{"compound": "V7Ru", "space_group": "I4/mmm, #139", "system": "(1 0 0) surface plane, 4.2 Å film", "method": "DFT-PBEsol", "surface formation energy [J m-2]": 2.9}
{"compound": "Sc2Ni6Si", "space_group": "C2/m, #12", "method": "r2SCAN+rVV10", "average volume per atom [A^3/atom]": 13}
{"compound": "Y4ScSe4", "space_group": "I4/m, #87", "system": "(1 1 0) surface plane, 12.3 Å film", "method": "vdW-DF-cx", "remark": "doubtful: it includes the strain energy of another functional's geometry", "surface formation energy [J m-2]": 1.0}
{"compound": "TaW2Mo", "space_group": "Immm, #71", "method": "DFT (r2SCAN)", "near-Fermi-level density of states (DOS, window half-width ≈ 0.2 eV) [states/eV per atom]": 0.385, "avg. Fermi velocity vF [10⁵ m/s]": 7.825}
{"compound": "Ca3ZnAl3Sn2", "space_group": "P31m, #157", "system": "neutral V(Al) center, 27-atom cell", "method": "DFT-PBEsol", "average outward movement of the atoms coordinating the defect site [Å]": 0.036, "maximum atomic displacement in the host lattice [Å]": 0.142}
{"compound": "Cd2OSe", "space_group": "Cmc21, #36", "system": "(1 1 0) surface plane, 7.2 Å film", "method": "hybrid DFT (HSE06)", "remark": "doubtful: it includes the strain energy of another functional's geometry", "surface formation energy [J m-2]": 0.2}
{"compound": "SrScPd2Al", "space_group": "I-4m2, #119", "method": "DFT (r2SCAN)", "unit cell dimension a [Å]": 4.293, "lattice parameter c [Å]": 11.80}
{"compound": "La3RhPt2Sn3", "space_group": "P-62m", "system": "(10-10) surface, 6.6 Å film", "method": "DFT (r2SCAN)", "near-Fermi-level density of states (DOS, window half-width ≈ 0.2 eV) [states/eV per atom]": 0.524}
{"compound": "In2PAs", "space_group": "Pmc21, #26", "method": "hybrid DFT (HSE06)", "computed largest energy gap near the Fermi level [eV]": 0.893, "computed E_gap (HOMO-LUMO) [eV]": 0.893}
{"compound": "AuCu4Sn", "space_group": "F-43m, #216", "system": "Ga(Sn) center, 1 in 4", "method": "DFT (r2SCAN)", "near-Fermi-level density of states (DOS, window half-width ≈ 0.4 eV) [states/eV per atom]": 0.358}
{"compound": "MgLaCuZn", "space_group": "F-43m", "system": "Ag substituting for Mg, 1 in 8", "method": "hybrid DFT (HSE06)", "energy of substitution [eV]": 0.4}
{"compound": "HfS2 (hafnium disulfide)", "space_group": "Fd-3m, #227", "system": "(0 0 1) surface plane, 5.1 Å film", "method": "DFT-PBEsol", "computed minimum direct band gap [eV]": 1.502}
{"compound": "In2AsSb", "space_group": "I-42d, #122", "system": "(1 1 0) surface plane, 8.9 Å film", "method": "hybrid DFT (HSE06)", "remark": "doubtful: it includes the strain energy of another functional's geometry", "surface formation energy [J m-2]": 0.5}
{"compound": "HoCuAs2", "space_group": "P4/nmm, #129", "method": "HSE12s", "magnetic moment [Bohr magnetons per atom]": 1.0}
{"compound": "SrZnSn2", "space_group": "P21/m", "system": "(010) surface, 6.8 Å film", "method": "WC", "remark": "doubtful: the reference from which the result counts may be unsound", "surface formation energy [J m-2]": 0.7}
{"compound": "Y3RhGa3Si2", "space_group": "P-62m, #189", "system": "(10-10) surface plane, 11.8 Å film", "method": "DFT-PBEsol", "E_vac − EF [eV]": 3.1}